Calculated properties

* Ga2PAs (Pm), Pm order with 44% unlike pairs: SevenNet-l3i5 (machine-learned potential) total energy minus that of the Pm configuration in which 56% of pairs are unlike 2.746 meV atom⁻¹